Calculated properties

A full inhibitor layer of trichloro(propyl)silane (bound by Si(nPr)Cl3 → SiC3H7Cl2* + Cl*) on bare Cu(111) surface (in-plane cell area 1.48 nm², areal density of 2.0 molecules/nm²) was studied in rev-vdW-DF2//r²SCAN+rVV10 (remark: r2SCAN+rVV10 missed its lab check on layers' densities and losses), where its mean reaction energy, ΔE_rxn, per molecule equals -1.11 eV and its energy change on re-adsorption of the most loosely bound inhibitor molecule equals -1.16 eV. Within LAK with a full core hole on r²SCAN geometries, an O atom (neighbours Zn at 1.96 Å (which has 4 O), In at 2.02 Å (4 O), In at 2.12 Å (5 O)) in amorphous multicomponent oxide with In, Ga and Zn cations in a mole ratio of 5:1:6 (undefected host, quenched structure no. 3, broadening width 1 eV, energies corrected to reproduce the experimental peak in ZnO) (remark: not checked against measurements; a learned potential made the glass) is found to have an oxygen K-edge photoabsorption cross section at peak 1 of 3 of 1.02 Mb, an O K-edge XANES peak height (absolute cross section, 2nd of 3 peaks) of 0.62 Mb and an O K-edge absorption cross section at the 3rd of 3 peaks of 0.62 Mb. Within PBEsol (partly with r²SCAN force constants) + T-matrix and Boltzmann transport, Al-site W in cubic aluminum arsenide (defect density 1e20 cm-3, +1 charge state, 2 unpaired spins, electron-phonon scattering not included) (remark: the same calculation in r2SCAN missed its lab check on dopants that give free carriers; the defect's scattering is probably a little low; leaves out scattering by the defect's spin or reorientation) is found to have a ⟨τph-def⁻¹⟩ at 0.5 THz of 0.11 ns⁻¹, a ⟨τph-def⁻¹⟩ at 1 THz of 2.8 ns⁻¹, a ⟨τph-def⁻¹⟩ at 1.5 THz of 51 ns⁻¹, a ⟨τph-def⁻¹⟩ at 2 THz of 120 ns⁻¹, a ⟨τph-def⁻¹⟩ at 3 THz of 59 ns⁻¹ and a ⟨τph-def⁻¹⟩ at 4 THz of 55 ns⁻¹. Within transition-state theory on HSE06-D3(BJ)//r²SCAN+rVV10, the reaction [C2H3O2]* + Hf(OiPr)4 → OiPr* + [C2H3O2]Hf(OiPr)3 (Hf(OiPr)4 = tetraisopropoxohafnium) at a full inhibitor layer of acetic acid (bound by AcOH + NH2* → C2H3O2* + NH3; 4.3 per nm²) on a-Si3N4 with 4.3 NH2/nm² and 4.3 NH/nm² (cell footprint 1.16 nm², gas pressure set to 10 Pa) (remark: not checked against measurements; crowded by its periodic images; its edge-sharing tetrahedra may be unusually reactive; one patch of a glass that a learned potential made; the slab has a lower form; with estimated vibrations) is found to have a log10 of the site-normalised net rate (s⁻¹) at 150 °C, parallel reactions not considered of -26.1, a log10 of the site-normalised net rate (s⁻¹) at 250 °C, parallel reactions not considered of -22.4 and a log10 of the site-normalised net rate (s⁻¹) at 350 °C, parallel reactions not considered of -19.9. Within rev-vdW-DF2, C adatoms on the Si-terminated (011) surface of IrSi (axes b < a < c) (slab area 1.57 × 10⁻¹⁴ cm² per cell) (remark: the surface itself rearranges; at best metastable in rev-vdW-DF2) is found to have a work function at a coverage of 10.2 per nm² of 4.54 eV, a mean net charge per adsorbate from Bader analysis, coverage 10.2 per nm² of -1.48 e, a work function at a coverage of 10.8 per nm² of 4.70 eV, a mean net charge per adsorbate from Bader analysis, coverage 10.8 per nm² of -1.50 e, a work function at a coverage of 11.4 per nm² of 4.60 eV and a mean net charge per adsorbate from Bader analysis, coverage 11.4 per nm² of -1.43 e. the fragmentation of gaseous InCl2(OH) into InCl2 and OH⁻ upon electron capture was studied in r²SCAN-D4//ωB97X-D3(BJ) (remark: not checked against measurements), where its thermodynamic threshold (T = 0 K) equals 1.71 eV. Within ωB97M-V//ωB97X-D3(BJ), the gas-phase silylation Rh(EtCp)(chd) + SiH4 → Rh(SiH3)(chd) + EtCpH (EtCpH: 1-ethylcyclopentadiene, chd: 1,3-cyclohexadiene) (remark: not checked against measurements; part of the path wasn't followed, so the barrier may be higher) is found to have an enthalpy of the singlet transition state for step 1 of 2 relative to the separated reactants at 298 K of 130.2 kJ mol⁻¹. Within B2GP-PLYP-D3(BJ)//ωB97X-D3(BJ), gaseous SnF4(py) (name: tetrafluoro(pyridine)tin) (remark: not checked against measurements) is found to have a vertical ionization potential of 11.05 eV, an adiabatic ionization energy (AIE) with the cation as a loose complex of fragments of 10.24 eV, a vertical electron affinity of 0.64 eV, an adiabatic electron affinity (EA_a) of 1.39 eV and a VDE (anion) of 2.95 eV. Within rev-vdW-DF2, AlMe2(OiPr) adsorbed on bare Ni(111) (coverage 1.20 per nm², reacted: split into AlC4H10O (on Ni) and CH3 (on Ni), 1 Al-C bond opened) (remark: the same calculation in r2SCAN+rVV10 missed its lab check; counts from the monomer, though the vapour can be largely dimers; other products may be lower) is found to have an E_ads for reactive adsorption from the gas phase (negative if exothermic) of -2.20 eV. the gas-phase dissociation Rh(SiH3)(CO)3 → Rh(CO)3 + SiH3 was studied in ωB97M-V//ωB97X-D3(BJ) (remark: not checked against measurements), where its bond dissociation energy at 0 K equals 2.91 eV. Trichloro(cyclopentadienyl)hafnium adsorbed on a full inhibitor layer of (dimethylamino)trimethylsilane (bound by SiMe3(NMe2) + H* → SiC3H9* + C2H7N; 2.5 per nm²), less one molecule per cell, on a-HfO2 slab with 6.7 surface OH per nm² (1.19 nm² of surface per supercell) was studied in transition-state theory on rev-vdW-DF2//r²SCAN+rVV10 (remark: not checked against measurements; one patch of a glass that a learned potential made; with estimated vibrations), where its molecular desorption activation energy from the local Arrhenius slope at 250 °C equals 0.98 eV, its log10 of the molecular desorption rate constant in s⁻¹ at 150 °C equals 8.2, its log10 of the molecular desorption rate constant in s⁻¹ at 250 °C equals 10.5 and its log10 of the molecular desorption rate constant in s⁻¹ at 350 °C equals 12.0. the gas-phase reaction FeCl2(CO)4⁻ → FeCl(CO)4 + Cl⁻ was studied in ωB97M-V//ωB97X-D3(BJ) (remark: not checked against measurements; far from the other functionals), where its dissociation energy (T = 0 K) equals 1.21 eV. Within HISS, N on O's site in amorphous InGaZnO4 of low density (5.53 g/cm³) (at an O site originally bonded to Ga at 1.86 Å, Zn at 1.96 Å, In at 2.11 Å) (remark: a learned potential made the glass; not checked against measurements, and a related check on crystals missed; a single hole may be bound too weakly; one site in one model) is found to have a (+1/0) level's depth below the conduction band minimum of 1.56 eV, a (0/-1) level's depth below the conduction band minimum of 0.92 eV, a (+1/0) level relative to the valence band maximum of 2.01 eV and a (0/-1) level relative to the valence band maximum of 2.65 eV. O-site F neighboring Si-site Zr in alpha-quartz silica (charge -1, atom: Zr with 3 O at 1.96 to 2.01 Å and 1 F at 1.99 Å, part of the defect) was studied in r²SCAN ΔSCF (remark: such values missed their lab check, which had only other elements), where its Zr 3d core-level binding energy shift relative to substitutional Zr on the Si site in charge state 0 equals -1.66 eV, its initial-state contribution to the Zr 3d core-level shift relative to substitutional Zr on the Si site in charge state 0 equals -1.32 eV and its Zr 3d XPS shift due to final-state effects (referenced to zirconium substituting for silicon in the 0 charge state) equals -0.34 eV. Within ωB97M-V/SMD//B3LYP-D4, Si nitride Si-N bond cleavage by NH2O⁻ (Si(NHSiH3)3-NH2 cluster, aqueous phase) (3 added explicit waters, c(etchant) = 1 mol/L, along the associative path) (remark: this method missed its lab check) is found to have an electronic energy change on forming the reactant complex from the isolated reactants of -42.2 kJ mol⁻¹, a relative electronic energy of TS1 (Si–O bond forming, separated reactants = 0) of -5.2 kJ mol⁻¹, a relative electronic energy of the first intermediate (adduct, separated reactants = 0) of -41.7 kJ mol⁻¹, a ΔE_elec of the H-transfer transition state TS2 vs. separated reactants of -26.7 kJ mol⁻¹, an electronic energy of the second reaction intermediate (adduct) measured from the reactants at infinite separation of -41.2 kJ mol⁻¹ and a ΔEel(TS3, Si–O formation) vs. separated reactants of -11.7 kJ mol⁻¹. Within RPBE on r²SCAN geometries, Ni-site Ge in NiAl (nickel monoaluminide) (Pm-3m) (rich limits from the elemental reference phases or the onset of spontaneous vacancy formation, neglecting secondary compound phases) (remark: not checked against measurements) is found to have a Ge impurity formation energy in the Ni-rich limit, referenced to bulk Ge of 2.31 eV and a Ge impurity formation energy in the Al-rich limit, referenced to bulk Ge of 1.27 eV.